LDA (VWN) run on CoNi2 (P-3m1) finished: N(E) within ~0.2 eV of E_F = 1.197 states/eV per atom, average Fermi velocity = 3.051 10⁵ m/s, spin polarization around the Fermi energy = -73.03 %, maximum local spin moment = 1.645 μ_B
rev-vdW-DF2 run on TaNb3B4 (Pm-3m) finished: N(E) within ~0.2 eV of E_F = 0.216 states/eV per atom